Computed values

crystal & space group & case & functional & a_iso(¹⁴N) [MHz] & dipolar hyperfine coupling T of ¹⁴N (A∥ = A_iso + 2T) [MHz] & quadrupolar coupling constant C_Q for nitrogen-14 [MHz] & N↑ − N↓ in the atom's Voronoi cell [electrons] \\
\hline
wurtzite gallium nitride & P6_3mc, No. 186 & calcium replacing gallium neighboring boron replacing gallium, charge 0, spin 1/2, about Cs symmetry, nucleus: N with 3 Ga at 1.96 Å, with the most spin & PBEsol on HSE06 geometries & 19.9 & 28.9 & 2.76 & 0.640 \\
wurtzite aluminum nitride & P6_3mc, No. 186 & aluminum vacancy defect neighboring zinc replacing aluminum, charge -1, spin 3/2, about Cs symmetry, nucleus: N with 3 Al at 1.84 Å, 3.24 Å from the atom with the most spin & DD-PBE0 on HSE06 geometries & 9.08 & 5.28 & 1.94 & 0.336 \\